We ran r2SCAN + Boltzmann transport with a constant mean free path on ε-Ni$_3$N (r2SCAN structure) (remark: this method missed its lab check; so anisotropic that a polycrystal's value can lie far from the mean) and found that its apparent carrier density 1/(e·abs(⟨R$_H$⟩)) at 295 K is 1.94 ×10²² cm⁻³ and its μ$_{Hall}$/ℓ (T = 295 K, MFP ℓ in nm) is 2.20 cm2/V·s.
We ran PBEsol + Boltzmann transport with a constant mean free path on LaMgCu2 [P63/mmc] (r2SCAN structure) (remark: the same calculation in r2SCAN missed its lab check; so anisotropic that a polycrystal's value can lie far from the mean) and found that its apparent carrier density 1/(e·abs(⟨R$_H$⟩)) at 295 K is 3.30 ×10²² cm⁻³ and its μ$_{Hall}$/ℓ (T = 295 K, MFP ℓ in nm) is 1.49 cm2/V·s.
We ran r2SCAN with spin–orbit coupling + Boltzmann transport with a constant mean free path on intermetallic CaPdSn [Pnma, #62] (r2SCAN structure, axes b < a < c) (remark: the same calculation in r2SCAN missed its lab check) and found that its apparent carrier density 1/(e·abs(⟨R$_H$⟩)) at 295 K is 2.47 ×10²² cm⁻³ and its μ$_{Hall}$/ℓ (T = 295 K, MFP ℓ in nm) is 1.22 cm2/V·s.
When intermetallic LuNiGa$_2$ [Cmcm, #63] (r2SCAN structure, axes a < c < b) is calculated with r2SCAN with spin–orbit coupling + Boltzmann transport with a constant mean free path (remark: the same calculation in r2SCAN missed its lab check), the apparent carrier density 1/(e·abs(⟨R$_H$⟩)) at 295 K is 1.70 ×10²² cm⁻³ and the μ$_{Hall}$/ℓ (T = 295 K, MFP ℓ in nm) is 2.22 cm2/V·s.
When Nb$_4$NiSi (niobium nickel silicide) [P4/mcc, #124] (r2SCAN structure) is calculated with PBEsol + Boltzmann transport with a constant mean free path (remark: the same calculation in r2SCAN missed its lab check; so anisotropic that a polycrystal's value can lie far from the mean), the apparent carrier density 1/(e·abs(⟨R$_H$⟩)) at 295 K is 1.92 ×10²² cm⁻³ and the μ$_{Hall}$/ℓ (T = 295 K, MFP ℓ in nm) is 2.14 cm2/V·s.
When intermetallic Pd$_2$Ga [Pnma, #62] (r2SCAN structure, axes b < a < c) is calculated with r2SCAN with spin–orbit coupling + Boltzmann transport with a constant mean free path (remark: the same calculation in r2SCAN missed its lab check), the apparent carrier density 1/(e·abs(⟨R$_H$⟩)) at 295 K is 7.95 ×10²² cm⁻³ and the μ$_{Hall}$/ℓ (T = 295 K, MFP ℓ in nm) is 0.599 cm2/V·s.
When La$_2$B$_3$Cl [P-6m2, #187] (r2SCAN structure) is calculated with HSE06 + Boltzmann transport with a constant mean free path (remark: the same calculation in r2SCAN missed its lab check; the mean Hall coefficient's sign depends on the scattering that is assumed), the apparent carrier density 1/(e·abs(⟨R$_H$⟩)) at 295 K is 1.33 ×10²² cm⁻³ and the μ$_{Hall}$/ℓ (T = 295 K, MFP ℓ in nm) is 1.00 cm2/V·s.
When intermetallic WRh$_3$ [P6$_3$/mmc, #194] (r2SCAN structure) is calculated with HSE06 + Boltzmann transport with a constant mean free path (remark: the same calculation in r2SCAN missed its lab check), the apparent carrier density 1/(e·abs(⟨R$_H$⟩)) at 295 K is 3.50 ×10²² cm⁻³ and the μ$_{Hall}$/ℓ (T = 295 K, MFP ℓ in nm) is 1.63 cm2/V·s.